Q: What does DFT-PBEsol give for Zn_Al (site 1 of 3) in ordered In0.25Al0.75As [Cm, #8] (16.7% Zn doping)?
A: The lattice constant a is 13.57 Å, the lattice constant b is 4.056 Å, the lattice constant c is 7.073 Å, the mean distance from the doped site to its 4 nearest neighbours is 2.446 Å and the change in volume per atom is -0.597 %.

Q: What does DFT-PBE give for Al_Hg in HgMnTe2 [P-4m2, #115] (substituted fraction x = 1/8)?
A: The lattice constant a is 4.572 Å, the lattice constant c is 6.367 Å, the mean distance from the doped site to its 4 nearest neighbours is 2.684 Å and the change in volume per atom is -0.626 %.

Q: What does DFT-r2SCAN give for Sb substituting for Ge in A15 Nb3Ge [Pm-3n] (1 in 8)?
A: The lattice constant a is 5.162 Å, the mean distance from the doped site to its 12 nearest neighbours is 2.940 Å and the change in volume per atom is 1.067 %.

Q: What does DFT-r2SCAN give for GaAlS3 [C2/m, #12]?
A: The lattice constant a is 15.37 Å, the lattice constant b is 3.616 Å, the lattice constant c is 6.980 Å, the density is 3.388 g/cm³, the mean distance to the nearest neighbour is 2.293 Å and the β of the conventional cell is 102.8 °.

Task: estimate the DFT-PBE result for As substituting for S in InS [Pnnm] (25% As).
Answer: lattice constant a 5.605 Å, lattice constant b 10.00 Å, lattice constant c 4.087 Å, mean distance from the doped site to its 3 nearest neighbours 2.659 Å and change in volume per atom 10.91 %

Q: What does DFT-PBEsol give for a film, in (0001) orientation, of VSi2 (with a thickness of about 8 Å)?
A: The lattice constant a is 4.521 Å, the lattice constant b is 7.831 Å, the mean distance to the nearest neighbour is 2.466 Å and the height between the outermost atoms is 6.430 Å.

Q: What does DFT-PBE give for Ti4GeSi7 [C2]?
A: The lattice constant a is 8.602 Å, the lattice constant b is 8.318 Å and the lattice constant c is 4.834 Å.

Task: estimate the DFT-PBEsol result for I_Te in MgZn3S3Te [P3m1, #156] (substituted fraction x = 1/4).
Answer: lattice constant a 3.992 Å, lattice constant c 13.02 Å, mean distance from the doped site to its 4 nearest neighbours 2.775 Å and change in volume per atom 1.525 %

Q: What does DFT-PBEsol give for F substituting for O (4-fold site) in yavapaiite-type BaGeP2O8 [C2/m] (1 in 24)?
A: The lattice constant a is 8.064 Å, the lattice constant b is 5.189 Å, the lattice constant c is 7.696 Å, the mean distance from the doped site to its nearest neighbour is 1.629 Å and the change in volume per atom is 2.513 %.

Task: estimate the DFT-PBE result for InGaPAs [Cm, #8].
Answer: lattice constant a 13.69 Å, lattice constant b 4.126 Å, lattice constant c 7.181 Å and β of the conventional cell 99.81 °

Task: estimate the DFT-r2SCAN result for Ge substituting for Sb (site 2 of 2) in In3PSb2 [P3m1] (5.56% Ge).
Answer: lattice constant a 4.462 Å, lattice constant c 11.02 Å, mean distance from the doped site to its 4 nearest neighbours 2.609 Å and change in volume per atom -0.858 %

Task: estimate the DFT-PBE result for Co4NiSi10 [P-1, #2].
Answer: lattice constant a 3.793 Å, lattice constant b 6.568 Å and lattice constant c 8.499 Å

Task: estimate the PBE+D3(BJ) result for Hf2ZrTi2S10 [C2, #5].
Answer: lattice constant a 6.100 Å, lattice constant b 17.60 Å, lattice constant c 5.653 Å, density 4.730 g/cm³, mean distance to the nearest neighbour 2.458 Å and β of the conventional cell 90.06 °

Task: estimate the DFT-PBE result for TiHfO4 [Pmma].
Answer: lattice constant a 6.133 Å, lattice constant b 6.166 Å and lattice constant c 8.704 Å

Task: estimate the DFT-PBEsol result for Sc2Sn2O7 [Fd-3m, #227].
Answer: lattice constant a 10.11 Å

Task: estimate the DFT-r2SCAN result for Cd3Hg3S5Se [P3m1, #156].
Answer: lattice constant a 4.214 Å and lattice constant c 20.59 Å